Simulation summary

Calculations on a Ga atom (bonded to 5 O; to 4 O without the defect; 3.62 Å from the defect) at an O vacancy holding one H (charge +1; as H on metal; the missing O was bonded to 3 Ga; nearest metals Ga at 1.5 Å, Ga at 1.9 Å, Ga at 3.4 Å, Ga at 3.6 Å and Ga at 3.6 Å) in amorphous In-Ga-O with In:Ga = 1:5 with r2SCAN meta-GGA (remark: such values missed their lab check; a learned potential made the glass; includes a lasting rearrangement of the glass) yield a quadrupole coupling C_Q of ⁷¹Ga of 10.7 MHz and a field-gradient asymmetry η of 0.71.
With HSE06 on r2SCAN geometries, we obtain for a Ga atom (bonded to 5 O at 1.85 to 2.04 Å) in amorphous In-Ga-O with In:Ga = 1:2 (pristine, quenched model 6) (remark: such values missed their lab check; a learned potential made the glass) a quadrupole coupling C_Q of ⁷¹Ga of 13.1 MHz.
With LAK on r2SCAN geometries, we obtain for a Ga atom (bonded to 5 O; 3.60 Å from the defect) at an O vacancy (charge 0; the missing O was bonded to 1 In, 1 Ga and 1 Zn; nearest metals Zn at 2.1 Å, In at 2.3 Å, Ga at 2.5 Å, Ga at 2.6 Å and Zn at 3.2 Å) in a-In–Ga–Zn–O with cation ratio In:Ga:Zn = 3:2:1 (remark: such values missed their lab check; a learned potential made the glass) a quadrupole coupling C_Q of ⁷¹Ga of -4.7 MHz.
Calculations on a Ga atom (bonded to 4 O; 2.84 Å from the defect) at interstitial H (charge -1; as H on metal; nearest metals Zn at 1.6 Å, Zn at 1.8 Å, Ga at 2.8 Å, Zn at 2.9 Å and Zn at 2.9 Å) in amorphous Ga-Zn-O with Ga:Zn = 1:1 with r2SCAN meta-GGA (remark: such values missed their lab check; a learned potential made the glass; usually not the lowest form at this charge) yield a quadrupole coupling C_Q of ⁷¹Ga of 17.8 MHz and a field-gradient asymmetry η of 0.76.
With HSE06 on r2SCAN geometries, we obtain for a Ga atom (bonded to 4 O at 1.81 to 1.87 Å) (the 2nd highest in coupling of 3 such) in amorphous Ga-Zn-O with Ga:Zn = 2:1 (pristine, quenched model 3) (remark: such values missed their lab check; a learned potential made the glass) a quadrupole coupling C_Q of ⁷¹Ga of 14.8 MHz.
With r2SCAN meta-GGA, we obtain for a Ga atom (bonded to 4 O at 1.79 to 1.89 Å) in a-In–Ga–Zn–O with cation ratio In:Ga:Zn = 2:3:1 (pristine, quenched model 8) (remark: such values missed their lab check; a learned potential made the glass) a quadrupole coupling C_Q of ⁷¹Ga of 16.5 MHz and a field-gradient asymmetry η of 0.76.
Calculations on a Ga atom (bonded to 4 O; 3.65 Å from the defect) at an O vacancy holding one H (charge +1; as H on metal; the missing O was bonded to 1 Ga and 3 Zn; nearest metals Ga at 1.8 Å, Zn at 2.3 Å, Zn at 2.4 Å, Zn at 2.5 Å and Zn at 3.6 Å) in amorphous Ga-Zn-O with Ga:Zn = 1:2 with r2SCAN meta-GGA (remark: such values missed their lab check; a learned potential made the glass; the sign means little, as η is near 1) yield a quadrupole coupling C_Q of ⁷¹Ga of 17.5 MHz and a field-gradient asymmetry η of 0.97.
Calculations on a Ga atom (bonded to 4 O; to 5 O without the defect; 2.95 Å from the defect) at interstitial H (charge +1; as a hydroxyl; nearest metals Ga at 2.4 Å, Ga at 2.5 Å, Ga at 2.5 Å, Ga at 2.6 Å and Ga at 3.0 Å) in amorphous Ga2O3 with LAK on r2SCAN geometries (remark: such values missed their lab check; a learned potential made the glass) yield a quadrupole coupling C_Q of ⁷¹Ga of -18.7 MHz.
With HSE06 on r2SCAN geometries, we obtain for a Ga atom (bonded to 4 O; 3.13 Å from the defect) at interstitial H (charge +1; as a hydroxyl; nearest metals Ga at 2.4 Å, Ga at 2.4 Å, Ga at 2.7 Å, In at 3.1 Å and Ga at 3.1 Å) in a-In–Ga–Zn–O with cation ratio In:Ga:Zn = 1:4:1 (remark: such values missed their lab check; a learned potential made the glass; the sign means little, as η is near 1) a quadrupole coupling C_Q of ⁷¹Ga of -12.7 MHz.
With LAK on r2SCAN geometries, we obtain for a Ga atom (bonded to 3 O and 1 H; to 4 O without the defect; 1.73 Å from the defect) at an O vacancy holding two H (charge +2; as one H on metal and a hydroxyl; the missing O was bonded to 3 Ga; nearest metals Ga at 1.8 Å, Ga at 1.8 Å, Ga at 2.5 Å, Ga at 3.3 Å and Ga at 3.4 Å) in amorphous Ga-Zn oxide (Ga:Zn = 5:1) (remark: such values missed their lab check; a learned potential made the glass) a quadrupole coupling C_Q of ⁷¹Ga of 26.3 MHz.
With LAK on r2SCAN geometries, we obtain for a Ga atom (bonded to 4 O; to 5 O without the defect; 2.52 Å from the defect) at an O vacancy (charge +2; the missing O was bonded to 2 Ga and 2 Zn; nearest metals Ga at 1.7 Å, Zn at 2.1 Å, Ga at 2.5 Å, Zn at 2.7 Å and Ga at 3.1 Å) in amorphous InGaZnO4 of low density (4.75 g/cm³) (remark: such values missed their lab check; a learned potential made the glass; includes a lasting rearrangement of the glass) a quadrupole coupling C_Q of ⁷¹Ga of -8.3 MHz.
With r2SCAN meta-GGA, we obtain for a Ga atom (bonded to 4 O; 3.86 Å from the defect) at interstitial H (charge -1; as H on metal; nearest metals Zn at 1.7 Å, Zn at 1.7 Å, Ga at 2.6 Å, Ga at 3.0 Å and Zn at 3.6 Å) in a-In–Ga–Zn–O with cation ratio In:Ga:Zn = 1:3:2 (remark: such values missed their lab check; a learned potential made the glass; usually not the lowest form at this charge) a quadrupole coupling C_Q of ⁷¹Ga of -20.7 MHz and a field-gradient asymmetry η of 0.65.